Simulation summary

Formula	Symmetry	Case	Theory	Remark	Surface energy [J/m2]
O$_4$Ra$_2$Zr	No. 139	(100) face, 10.5 Å thick film	r2SCAN+rVV10	-	1.14
Cd$_3$STe$_3$Zn	No. 160	(11-20) face, 6.6 Å thick film	hybrid DFT (HSE06)	-	0.26
AlB$_2$GaP$_4$	No. 8	(010) face, 8.7 Å thick film	PET-OMat-S (machine-learned potential)	-	0.84
matlockite-type BaFI	P4/nmm	(100) surface, 11.5 Å film	LDA (VWN)	doubtful: it includes the strain energy of another functional's geometry	0.46